Computed values

- the aqueous reaction SiF3(SiH3) + S(O)2(OH)(OOH) → SiF3(OSiH3) + H2SO4, undissociated molecules at 1 mol/L in pure water, no explicit solvent: r2SCAN-D4/SMD//B3LYP-D4 (remark: checked against only a few measurements) reaction free energy at 25 °C -540.9 kJ mol⁻¹
- a-In-Zn-O (cation ratio In:Zn = 1:2), O atom (neighbours Zn at 1.97 Å (which has 4 O), Zn at 2.05 Å (4 O), Zn at 2.07 Å (5 O), In at 2.10 Å (6 O)), defect-free, quenched sample 5, 1 eV broadening, energy scale calibrated to ZnO's measured peak: r2SCAN with half a core hole (remark: such values missed their lab check; a learned potential made the glass) O K-edge XANES onset energy at σ = 0.25 Mb 532.09 eV, centre of gravity of the oxygen K-edge X-ray absorption spectrum over 528–548 eV 538.72 eV, O K-edge XANES peak energy (peak 1 of 3) 534.7 eV, photon energy of O K-edge absorption peak 2 of 3 538.7 eV, energy position of peak 3 of 3 in the O K-edge absorption spectrum 546.4 eV
- MgO (No. 225), titanium substituting for magnesium next to lithium substituting for magnesium, in its lowest form at each charge: HSE (remark: not checked against measurements) trace of the relaxation volume tensor for q = -1, EF at the VBM 3.9 Å^3, Ω_rel for q = -1 with EF at the conduction-band minimum -6.5 Å^3
- 4H-SiC (P63mc), Al on Si's site next to interstitial O, 4H polytype, charge +1, Cs symmetry, local vibrational mode: the 4th highest of 4, an asymmetric Si-O-Al stretch, in a phonon gap: r²SCAN (remark: its lab check passed, but had no case like this) harmonic vibrational frequency 668 1/cm, harmonic vibrational frequency with ¹⁸O substituted for ¹⁶O at the defect O atom 657 1/cm, harmonic LVM frequency ω with ¹³C instead of ¹²C at one C neighbor 1.97 Å from the defect Al atom 655 1/cm
- Y transport along the Σ11 (113)/[1-10] symmetric tilt grain boundary in face-centred cubic Rh: RPBE (remark: the same calculation in r2SCAN missed its lab check) energy difference between substitutional Y and the most stable state of Y there 0.09 eV, ΔE(Y_Rh–V_Rh) vs. the lowest-energy Y configuration there 0.00 eV
- the reactant complex of the gas-phase protolysis Sn(NH2)Cl + NH3 → Sn(NH2)2 + HCl, singlet: ωB97X-D3(BJ) Sn-Cl internuclear distance for the bond broken in going from reactants to products 2.43 Å, MBO of the Sn–Cl bond that breaks in the reaction 0.82, H-N internuclear distance for the bond broken in going from reactants to products 1.02 Å, MBO of the H–N bond that breaks in the reaction 0.96, Sn–N distance (bond formed in the reaction) 2.38 Å, Mayer bond order for the tin–nitrogen bond established in the course of the reaction 0.34
- monolayer PbS in the SnS structure, relaxed from a polar start: r2SCAN+rVV10 (remark: not checked against measurements; it has no polar well) smallest Pb-S separation for Pb atoms having 5 neighbors 2.66 Å, d_max(Pb–S) for 5-coordinated Pb 2.98 Å
- organosilicate glass (SiCOH) with CH2 as a quarter of its bridges (modelled as Si32C16O48H32), one HF molecule, at one cell's bottleneck, in a ring of 11 Si, 5 C and 6 O atoms, centred 1.52 Å from the nearest atom of the undisturbed glass, closest contact F to H 2.17 Å: transition-state theory on r2SCAN+rVV10 (remark: not checked against measurements; the glass is a bond-switching model; uncertain by an order of magnitude or more; a real film may be far more permeable) log₁₀ gas permeability in mol·m/(m²·s·Pa), that cell, dilute limit, 200 °C -12.4, log₁₀ gas permeability in mol·m/(m²·s·Pa), that cell, dilute limit, 400 °C -12.6
- HfO2 (Pca21), Si on Hf's site next to a vacancy of O, charge -3, spin 1/2, on the O site with 3 Hf at a mean 2.10 Å, about C1 symmetry, nucleus: Si with 2 O at 1.76 to 1.79 Å and 2 Hf at 2.59 to 2.83 Å, part of the defect and with the most spin: r2SCAN on HSE06 geometries (remark: the electron may be partly the host's own) Voronoi spin population of the atom 0.270 electrons
- added Rh atom in a-Ta₃N₅, charge +1, mean over cells: PBEsol on r2SCAN geometries (remark: not checked against measurements; a learned potential made the glass) migration energy barrier to a distance of 10 Å, referenced to the lowest site 2.51 eV
- ordered Hf₀.₅Zr₀.₅O₂ (No. 7), nitrogen substituting for oxygen next to lanthanum substituting for zirconium, polar orthorhombic phase, Hf and Zr in alternate (001) planes, charge +1, spin 1/2, on the O site with 2 Hf and 2 Zr at a mean 2.19 Å, about C1 symmetry, nucleus: Zr with 6 O at 1.97 to 2.25 Å and 1 N at 2.17 Å, 2.17 Å from the atom with the most spin: DD-PBE0 on HSE06 geometries (remark: the isotropic part is numerically unsure by about 3 MHz; the isotropic part lacks core polarization) a_iso(⁹¹Zr) 6.27 MHz
- m-O₂Zr, lead substituting for zirconium, charge -1, spin 1/2, about C1 symmetry, nucleus: O with 3 Zr at 2.13 to 2.23 Å and 1 Pb at 2.38 Å, 2.38 Å from the atom with the most spin: DD-PBE0 on HSE06 geometries (remark: this charge is never the stable one) ¹⁷O isotropic hyperfine coupling constant -31.8 MHz, anisotropic ¹⁷O hyperfine coupling constant b (A∥ = a + 2b) -10.7 MHz, nuclear quadrupole coupling constant of ¹⁷O -0.96 MHz, Voronoi spin population of the atom 0.071 electrons
- the aqueous equilibrium [RuO(OH)4] + C2H5NO2 ⇌ [RuO3(C2H5NO2)(H2O)] + H2O, ligand, in any protonation state: glycinate: PBE0-D3(BJ)/SMD//B3LYP-D4 with no outer waters (remark: not checked against measurements, and ωB97M-V/SMD's mean absolute error on binding constants is 9.3 log units) logarithmic equilibrium constant log K at 25 °C 1.3
- Ti(0001) (clean surface), C atom (in C4H10NSi; bonded to 3 H and N; one of 2 alike) of reacted SiMe2(NMe2)2 (split into C4H10NSi (on Ti), 2 × H (on Ti) and C2H6N (on Ti)), coverage 0.84 per nm²: r2SCAN ΔSCF on r2SCAN+rVV10 geometries (remark: not checked against measurements; other products may be lower) initial-state part of the C 1s shift (relative to C bonded to 3 H and N in gaseous SiMe2(NMe2)2, after adding the adsorbate-free surface's work function) 1.43 eV
- amorphous Ga-Zn oxide (Ga:Zn = 1:2), O atom (neighbours Ga at 1.86 Å (which has 4 O), Zn at 1.93 Å (4 O), Zn at 1.95 Å (4 O)), defect-free, quenched sample 4: r2SCAN ΔSCF (remark: not checked against measurements; a learned potential made the glass) O 1s core-level binding energy shift relative to the O average in the defect-free film -0.16 eV
- ordered ZnSe₀.₂₅S₀.₇₅ (No. 215), interstitial silicon, an ordered alloy: G0W0 from r2SCAN + r2SCAN relaxation energies (remark: a lower state may be missing; a charge may not be stable; the host's gap may be too narrow; not converged with the cell's size; not checked against measurements) (2+/+) double donor level above the valence band 1.68 eV, (+/0) donor level above the valence band 1.70 eV, (0/-) acceptor level above the valence band 3.09 eV, (-/2-) double acceptor level above the valence band 3.11 eV